Simulation summary

Crystal & Symmetry & Case & Method & Remark & Substitutional energy [eV] \\
\hline
Sr2Pt4CuAl3 & P-4m2 & Li substituting for Cu, 1 in 4 & DFT (r2SCAN) & - & -0.61 \\
Ru₃Sn₇ & Im3̄m & Sb atom occupying a Sn lattice site (4-fold site), 1-in-28 replacement & PET-OMat-S (machine-learned potential) & - & -0.02 \\
ZrNbW₄ & F4̄3m & Hf atom occupying a Zr lattice site, 1-in-4 replacement & PET-MAD-S 1.6 (machine-learned potential) & - & -0.13 \\
HfNi3Zn2 & P-3m1 & In substituting for Zn (next to 3 Hf, 8 Ni and 3 Zn), 1 in 12 & DFT (LDA) & doubtful: it includes the strain energy of another functional's geometry & 0.52 \\
2H-tungsten(IV) telluride & - & As atom occupying a W lattice site, 1-in-8 replacement & DFT-PBEsol & doubtful: it includes the strain energy of another functional's geometry & 1.98 \\
Zn₃S₂Se & P4̄m2 & Br atom occupying a S lattice site (site 2 of 2), 1-in-16 replacement & DFT (r2SCAN) & - & 2.26 \\
CdHgZnS3 & P21 & In substituting for Hg, 1 in 6 & BLYP & doubtful: it includes the strain energy of another functional's geometry & 0.13 \\
USbS & P4/nmm & Ti substituting for U, 1 in 8 & MACE-MPA-0 (machine-learned potential) & - & 1.37 \\
CrB-type yttrium monosilicide & - & Sn atom occupying a Si lattice site, 1-in-16 replacement & DFT-PBEsol & - & 0.55 \\
Rb2NbF6 & P-3m1 & Cl substituting for F, 1 in 18 & SevenNet-0 (machine-learned potential) & - & 1.97 \\
CdGa₂SnAs₄ & I4̄2m & Pb atom occupying a Sn lattice site, 1-in-5 replacement & DFT-PBEsol & - & 0.69 \\
Co₂AlSi₂ & P3̄m1 & Sn atom occupying an Al lattice site, 1-in-9 replacement & MACE-MPA-0 (machine-learned potential) & - & 2.08 \\
NiAs-type titanium monosulphide & - & Cr atom occupying a Ti lattice site, 1-in-18 replacement & DFT-PBEsol & - & 2.29 \\
Ga3AlSe4 & P3m1 & I substituting for Se (site 5 of 8), 1 in 24 & DFT (r2SCAN) & doubtful: it includes the strain energy of another functional's geometry & 1.98 \\
ScFeAl₅ & P4/mmm & Os atom occupying a Fe lattice site, 1-in-4 replacement & SCAN & doubtful: it includes the strain energy of another functional's geometry & -1.00 \\
CaRuPd2Ga4 & R-3m & Hf substituting for Ca, 1 in 4 & hybrid DFT (HSE06) & - & 0.74 \\